Simulation summary

[r²SCAN+rVV10] BaPb2I6 (P-62m): enthalpy of formation = -1.10 eV/atom
[r2SCAN] NbAlPbSrO₆ (F4̄3m): enthalpy of formation = -2.83 eV/atom
[r²SCAN+rVV10] tantalum niobium telluride (TaNbTe₄) (P2/m): enthalpy of formation = -0.45 eV/atom
[r2SCAN] Hg-Tl compound HgTl₂ (I4/mmm): enthalpy of formation = 0.00 eV/atom
[r2SCAN] GaSi₃P (Pmn2₁): enthalpy of formation = -0.18 eV/atom
[optB86b-vdW] Sn₂P₂S₆ (R3̄): enthalpy of formation = -0.35 eV/atom
[r2SCAN] BeLiSi₂P (P3m1): enthalpy of formation = -0.03 eV/atom
[r2SCAN] Ga₂ZnSiN₄ (Pmn2₁): enthalpy of formation = -0.81 eV/atom
[HSE06] CdNb2O6 (P-3): enthalpy of formation = -2.42 eV/atom
[r²SCAN+rVV10] CsCoTi2O6 (C2/m): enthalpy of formation = -2.69 eV/atom
[HSE06] SrCaO₄ (P2/c): enthalpy of formation = -1.95 eV/atom
[r2SCAN] Li2RhPb (F-43m): enthalpy of formation = -0.34 eV/atom